Calculated properties

monoclinic Rb2ZrCl2I4 (C2/m), +1% biaxial strain in the (001) plane by HSE06 -> maximum first-shell bond length around zirconium 2.438 angstrom, strain perpendicular to the (001) plane -0.344 %
monoclinic ordered Hf0.5Zr0.5SeTe (Cm), +3% biaxial strain in the (100) plane by r²SCAN+D3(BJ) -> maximum first-shell bond length around zirconium 2.935 angstrom, strain perpendicular to the (100) plane -1.506 %